Computed values

1. Si(001)-(2×1) reconstructed surface with no other adsorbates, reaction I* + H* → HI(g) (recombinative desorption) at neighbouring atoms of two dimers in one row (Si-I and Ge-H), 2.36 nm² cell: r2SCAN+rVV10 (remark: a state with two lone dangling bonds may have a lower, spin-polarized form; its k-points omit Γ, so the gap may be too wide) highest occupied level of the slab relative to the vacuum level after the reaction and removal of any gaseous product -5.34 eV, lowest unoccupied orbital energy of the slab on the vacuum scale after the step, once any gaseous product has left -4.75 eV
2. first intermediate in the aqueous oxidation of the Si-Si bond of SiF3-SiF3 (a cluster model of silicon) by peracetic acid, 3 further explicit waters, etchant at 1 mol/L, multistep oxidation; at this point: with the bond whole: B3LYP-D4/C-PCM length of the Si–Si bond to the leaving group 2.337 angstrom
3. alpha-quartz GeO2, Hf_Ge, charge +1, spin 1/2, about C1 symmetry, nucleus: Ge with 4 O at 1.73 to 1.76 Å, 3.59 Å from the atom with the most spin: HSE06 hybrid DFT ⁷³Ge quadrupolar coupling constant -18.2 MHz, η_EFG 0.22, spin density integrated over the atom's Voronoi cell -0.001 electrons, PAW-sphere p spin population of the atom -0.001 electrons
4. low-density amorphous structure of InGaZnO4 at 5.24 grams per cubic centimetre, O vacancy holding one H (charge 0; as H on metal; the missing O was bonded to 2 In and 2 Zn; nearest metals Zn at 1.8 Å, Zn at 2.0 Å, Ga at 3.3 Å, In at 3.3 Å and In at 3.4 Å): HSE06 on r2SCAN geometries (remark: not checked against measurements; a learned potential made the glass; it may ionize in a larger cell; this form is never the stable one in HSE06) overall ESR hyperfine broadening from In, Ga and H nuclei (standard deviation σ) 579.1 mT, standard deviation of the complete electron paramagnetic resonance line shape from hyperfine coupling to all indium, gallium and hydrogen nuclei but the single largest contributor 19.4 mT, normalized participation ratio of the spin density (~170-atom cell) 0.025
5. N on O's site near the interface of SiO2 on the polar faces of Al0.25Ga0.75N, 2.5 Å into the amorphous SiO2 from interface 2, the N face, (000-1), of Al0.25Ga0.75N against SiO2, at a site bonded to 2 Si: r2SCAN meta-GGA (remark: one site in one model; includes a wider rearrangement of the stack; not converged with the cell's size; the same calculation in HSE06 missed its lab check) Hubbard U of the defect level, U_eff, with q = +1 as the middle charge state 0.41 eV
6. wurtzite GaN [P63mc], Hg on Ga's site, charge 0, spin 1/2, about Cs symmetry, nucleus: Ga with 4 N at 1.94 to 1.95 Å, 1.95 Å from the atom with the most spin: DD-PBE0 on HSE06 geometries nuclear quadrupole coupling constant (NQCC) of gallium-69 12.8 MHz, spin density integrated over the atom's Voronoi cell -0.003 electrons
7. a-InGaZnO (In:Ga:Zn = 5:1:3), O atom (bonded to 1 In, 1 Ga and 2 Zn; 2.53 Å from the defect) at an O vacancy with one H 2.4 Å away (charge -1; as H on metal; the missing O was bonded to 2 In, 1 Ga and 1 Zn; the metals nearest to the vacant site are In at 1.5 Å, In at 1.8 Å, Zn at 2.6 Å, Ga at 2.9 Å and Zn at 3.7 Å): LAK on r2SCAN geometries (remark: such values missed their lab check; a learned potential made the glass; it may ionize in a larger cell; metals trap two of the electrons, and in HSE06 such forms are almost never as stable as charge +1) ¹⁷O quadrupolar coupling constant C_Q 3.60 MHz
8. Gd-doped tetragonal (P42/nmc) ZrO2 with Gd on 12.5% of cation sites and compensating vacancies on 3.12% of O sites, clamped to the polar phase's (001) plane at +2% biaxial strain, in its own lowest orientation, one quasi-random Zr28Gd4O62 cell: DFT (PBEsol) (remark: the same calculation in r2SCAN+rVV10 missed its lab check; a more distorted form of the stress-free polar phase is lower; the tetragonal cell is distorted, and is tetragonal only on average) relative energy with respect to the ferroelectric Pca2_1 film -29.4 meV per formula unit
9. indium zinc oxide (amorphous, 5 In per 1 Zn), O atom (of a hydroxyl; neighbours In at 2.11 Å (which has 6 O), In at 2.25 Å (5 O), In at 2.26 Å (6 O); H at 0.982 Å; 0.98 Å from the defect) at interstitial H (charge -1; as a hydroxyl; nearest metals Zn at 2.2 Å, In at 2.3 Å, In at 2.6 Å, In at 2.8 Å and In at 3.4 Å): LAK ΔSCF on r2SCAN geometries (remark: a learned potential made the glass; it may ionize in a larger cell; metals trap two of the electrons, and in HSE06 such forms are almost never as stable as charge +1; without the cell's charged background, about 0.2 eV higher per unit of positive charge) O 1s BE shift vs. mean O BE of the defect-free film 1.53 eV
10. interstitial H near the interface of SiO2 on relaxed Si0.25Ge0.75(001), 8.7 Å into the Si0.25Ge0.75 from interface 1, bonded to 1 Ge + 1 Si at charge +1, bonded to 1 Si at charge -1: HISS (remark: one site in one model; a metastable level in HSE06; its depth differs with its charge; the same calculation in HSE06 missed its lab check) defect transition level (+1/0) above EV of Si0.25Ge0.75 0.84 eV, defect transition level (0/-1) above EV of Si0.25Ge0.75 0.45 eV
11. gas-phase dissociative ionization e⁻ + MnCp(CO)(NCMe) → MnCp(CO) + MeCN⁺ + 2 e⁻, NCMe: acetonitrile: B2GP-PLYP-D3(BJ)//ωB97X-D3(BJ) (remark: not checked against measurements; a ground state's spin is unsure; spin-contaminated) thermodynamic energy threshold E_thr at 0 K 12.70 eV
12. (001) facet of SnF4, reaction Sn(SCH3)2* + 2 F* → Sn vacancy + SnF2(SCH3)2(g) at a top Sn atom (originally bonded to 6 F), 1.65 nm² cell: HSE06-D3(BJ)//r2SCAN+rVV10 (remark: not checked against measurements; a state may be metastable) desorption energy (E_des) of the etch product 3.81 eV
13. periclase (MgO), N_O-N_O complex, charge +3, C2v symmetry, local vibrational mode: the highest of 2, mainly a stretch of N-N: r2SCAN meta-GGA fractional contribution of one of the defect's two nitrogen atoms to the kinetic energy of the mode 0.51, fraction of the mode's kinetic energy on the other of the two defect N atoms 0.48, vibration angle from a ⟨110⟩ direction for one of the two defect N atoms 0 degrees
14. 2H-MoTe2 (P63/mmc) with I on 2.08% of the Te sites (5.4×10²⁰ cm⁻³), bulk layered crystal, periodic array of neutral dopants, at the undoped r2SCAN+rVV10 lattice, no spin-orbit coupling: r2SCAN on r2SCAN+rVV10 geometries (remark: not checked against measurements) Fermi velocity relative to that of the undoped band, corrected for supercell zone folding 0.97, spectral weight of the unfolded band at the Fermi surface 75 %, I-derived fraction of the band at the Fermi level EF 2.1 %, host band weight on the substitution site before doping (at the Fermi surface) 0.5 %
15. initially bare TiN(100), then modified (added F: 11.2 per nm²), recoil ejection of TiF from the surface, kick along the outward normal to the group TiF as a whole, which has 5 Ti-N bonds to the surface and whose Ti lies 1.76 Å below the highest atom, 0.71 nm² cell at 0 K: PBEsol on r2SCAN geometries (remark: not checked against measurements) single-point removal energy of neutral TiF with no geometry optimization 9.16 eV
16. 6-layer stack of MoS2 in AbA BcB AbA BcB CaC AbA stacking, sites lettered from the bottom, anions in capitals: DFT-LDA (remark: not checked against measurements) lattice constant (fixed at the monolayer value) 3.120 angstrom, potential step (top vacuum minus bottom vacuum) -251.1 mV, out-of-plane polarization P_2D (positive upward) -2.223 pC/m
17. Si3H8* + F* → SiH3SiH2SiH2* + HF* step on C54-structured TiSi2(131) with Si/Ti termination, Miller indices referred to axes a < b < c: harmonic transition-state theory on rev-vdW-DF2 (remark: this method missed its lab check on barriers; a bond is so stretched that an adsorbate may be little more than its pieces; only an estimate, as no saddle converged; further bonds break past the saddle) log10 of the site-normalized backward rate constant in s⁻¹ at unit coverages, 300 °C 3.3
18. gallium zinc oxide (amorphous, 1 Ga per 1 Zn), O atom (bonded to 3 Ga; 2.65 Å from the defect) at interstitial H (charge -1; as a hydroxyl; nearest metals Ga at 2.4 Å, Ga at 2.6 Å, Zn at 2.7 Å, Ga at 2.8 Å and Ga at 2.8 Å): r2SCAN meta-GGA (remark: not checked against measurements; a learned potential made the glass; metals trap two of the electrons; without the cell's charged background, about 0.2 eV higher per unit of positive charge; with the core hole its sign may differ) O 1s binding energy shift without final-state effects, relative to the O average in the defect-free film 0.55 eV, change in the atom's initial-state O 1s binding energy on introducing the defect -0.07 eV
19. layered hexagonal (held flat) GaN with Gd on 33.3% of the cation sites, clamped to the wurtzite phase's (0001) plane at -3% biaxial strain, one quasi-random Ga32Gd16N48 cell: HSE06 on r2SCAN+rVV10 geometries (remark: not checked against measurements) relative energy with respect to the wurtzite film 402.4 meV per formula unit
20. hydroxylated monoclinic-phase ZrO2(001) at 7.5 bridging OH per nm², reaction O-H* + InMe3 → O-InMe2* + CH4 (first ligand exchange), 1.07 nm² cell: rev-vdW-DF2//r2SCAN+rVV10 (remark: r2SCAN+rVV10 missed its lab check on barriers) reaction barrier with respect to the adsorbed initial state 0.43 eV, transition-state energy relative to the separated reactants -0.49 eV, ΔE‡_rev (adsorbed products → TS) 1.63 eV, overall kinetic barrier (largest E_later − E_earlier over all pairs of states, counting desorption) 0.43 eV
21. Ho-doped antipolar orthorhombic Pbca Hf0.5Zr0.5O2 with 6.25% Ho on the cation sites and 1.56% charge-compensating O vacancies on the O sites, stress-free, one quasi-random Hf15Zr15Ho2O63 cell: r2SCAN+rVV10 effective coordination number around O 3.4, average length of bonds to O 2.142 angstrom
22. oxygen vacancy in amorphous mixed In–Nb oxide, metal ratio In:Nb = 5:1, 8 sampled sites that can trap electrons, Fermi level at the conduction band minimum: HSE06 (relaxed in HSE06) (remark: a learned potential made the glass; not checked against measurements; single trapped electrons weren't searched, and may be lower in hybrids) fraction of sites with thermodynamically stable charge state +2 62 %, fraction of sites with thermodynamically stable charge state 0 38 %
23. the aqueous cleavage of the Ge-O bond of Ge(GeH3)(OH)2-OGeH3 (a cluster model of germanium's native oxide) by HF, 3 further explicit waters, etchant at 1 mol/L, an alternative to the lowest path found, associative path: ωB97M-V/C-PCM//B3LYP-D4 (remark: this method missed its lab check) ΔG‡ at 25 °C (maximum rise in G from the reactants or any prior minimum) 61.1 kJ mol⁻¹
24. Al diffusion along the Σ5 twist grain boundary on the (001) plane of fcc Cu: RPBE (remark: the same calculation in r2SCAN missed its lab check; may depend on the cell's width) segregation energy referenced to the solute's lowest-energy site in bulk Cu (negative values favor segregation) -0.05 eV
25. Si3N4 on the polar faces of Al0.25Ga0.75N, Al atom (bonded to 3 N at 1.87 to 1.88 Å and 1 Se at 2.38 Å; bonded to the added Se; 1.0 Å into the Al0.25Ga0.75N from the interface at the metal face (0001) of Al0.25Ga0.75N) at an N dangling bond (backed by two Si and one Al) with Se in place of the N (charge 0; 1.4 Å into the amorphous Si3N4 from the interface at the metal face (0001) of Al0.25Ga0.75N) in a stack: r2SCAN ΔSCF on HSE06 geometries (remark: atoms' shifts narrowly missed their lab check; one small model of the interface; the frozen core made Al's shifts 12% off in test molecules) ΔBE(Al 2p) vs. the interior average of defect-free Al0.25Ga0.75N -0.02 eV
26. OsSi [Pm-3m], free-standing 1.91 nm thick (100) film, 13 atomic layers, both faces Si-terminated, 300 K, current along [010]: RPBE on rescaled r2SCAN geometries (remark: not checked against measurements; functionals differ widely on its moments) ballistic conductance per unit width for a Fermi level shift of -0.2 eV 16.1 G₀/nm, ballistic conductance per unit width for a Fermi level shift of -0.1 eV 16.5 G₀/nm, ballistic conductance per unit width for a Fermi level shift of +0.1 eV 13.7 G₀/nm, ballistic conductance per unit width for a Fermi level shift of +0.2 eV 11.6 G₀/nm
27. SiHI3* → SiI3* + H* step on ZrSi2(021) with Si termination and axes c < a < b: harmonic transition-state theory on RPBE//rev-vdW-DF2 (remark: the path may rise further; only an estimate, as no saddle converged; the reactant is unbound in this method, so this means little) 200 °C forward rate constant, log10(k/s⁻¹) 13.0, 300 °C forward rate constant, log10(k/s⁻¹) 13.1, 400 °C forward rate constant, log10(k/s⁻¹) 13.1
28. Al2O3/As-terminated In0.5Ga0.5As(001), O atom (bonded to 1 H at 0.96 Å and 2 Al at 1.76 to 1.98 Å; bonded to the added H; 1.3 Å into the amorphous Al2O3 from the interface) at interstitial H (charge +1; 0.3 Å into the amorphous Al2O3 from the interface) in a stack: r2SCAN ΔSCF on HSE06 geometries (remark: atoms' shifts narrowly missed their lab check; one small model of the interface; the alloy is an ordered stand-in; includes a wider rearrangement of the stack) O 1s binding energy shift relative to the average inside the defect-free amorphous Al2O3 1.34 eV
29. gas-phase reaction MoO2Cl2 + HBr → MoO2BrCl + HCl: transition-state theory with Eckart tunneling on CCSD(T)//ωB97X-D3(BJ) (remark: the same calculation in ωB97M-V missed its lab check on rates; its basis overbinds saddles with such heavy atoms, so the barrier is probably too low) log10 rate constant (cm3 molecule-1 s-1, 100 °C, high-P limit) -20.4, log10 rate constant (cm3 molecule-1 s-1, 200 °C, high-P limit) -18.9, log10 rate constant (cm3 molecule-1 s-1, 300 °C, high-P limit) -17.9, log10 rate constant (cm3 molecule-1 s-1, 400 °C, high-P limit) -17.2
30. hydroxylated monoclinic HfO2(-111) surface (2.3 terminal OH/nm², 2.3 bridging OH/nm²), C atom (bonded to 2 H and 2 F) of intact adsorbed CH2F2, coverage 0.76 per nm²: r2SCAN ΔSCF on r2SCAN+rVV10 geometries (remark: not checked against measurements) initial-state contribution to the C 1s core-level shift relative to C bonded to 2 H and 2 F in gas-phase CH2F2 0.36 eV
31. bare Mo(110), band of the antisymmetric C-H stretch of CH3 bonded to C (one mode per cell) at the reacting site before the step Et* + H* → C2H6 (earlier: C2H6 dissociates at a bond to H), 1.1 nm² cell: rev-vdW-DF2 (remark: such values missed their lab check in r2SCAN+rVV10) harmonic frequency 3030 cm^-1
32. amorphous In-Ga-Zn oxide (In:Ga:Zn = 10:1:1), O atom (neighbours Ga at 1.82 Å (which has 4 O), In at 2.08 Å (4 O), In at 2.17 Å (5 O); 2.42 Å from the defect) at an O vacancy (charge +2; the missing O was bonded to 3 In and 1 Ga; nearest metals Ga at 2.2 Å, In at 2.3 Å, In at 2.8 Å and Ga at 3.9 Å), 1 eV broadening, energy scale calibrated to ZnO's measured peak: LAK with a full core hole on r2SCAN geometries (remark: such values missed their lab check; a learned potential made the glass; includes a lasting rearrangement of the glass) oxygen K-edge XAS onset (0.25 Mb cross-section threshold) 531.62 eV, O K-edge absorption centroid position in the 528–548 eV window 538.22 eV, position of the 1st of 2 absorption peaks at the O K edge 534.1 eV, O K-edge absorption peak energy (2nd of 2 peaks) 536.0 eV